We ran HSE on LaN2 (C2/c) and found that its calculated band-gap energy is 0.00 eV.
When La3Sb3N (C2/m) is calculated with HSE, the calculated band-gap energy is 0.00 eV.
We ran HSE on ZnIn2SiN4 (I-42m) and found that its calculated band-gap energy is 2.12 eV.
We ran r²SCAN+rVV10 on TaNb2B6 (P6/mmm) and found that its calculated band-gap energy is 0.00 eV.
When rhombohedral Lu6MoO12 is calculated with HSE, the calculated band-gap energy is 3.41 eV.
When Sr2PdO3 (C2/c) is calculated with HSE, the calculated band-gap energy is 2.26 eV.
When LaTaON2 (Fmmm) (start: r²SCAN) is calculated with GW (G₀W₀@r²SCAN), the calculated band-gap energy is 1.58 eV. In experiments on LaTaON2 (perovskite), the optical gap is 2.0 eV (powder, 298 K, diffuse reflectance onset).
When AgCuCdSnSe4 (I-4) is calculated with HSE, the calculated band-gap energy is 0.61 eV.
We ran r²SCANh on Li2Ta4O11 (R-3c) and found that its calculated band-gap energy is 4.83 eV.
We ran HSE on Sr3AsP2 (P-62m) and found that its calculated band-gap energy is 1.06 eV.
We ran HSE on In2TeSe (R3m) and found that its calculated band-gap energy is 0.80 eV.
When cubic Mg2Si is calculated with QSGW, the calculated band-gap energy is 0.87 eV. Experimentally, it has a band gap of 0.77 eV (antifluorite, 0 K).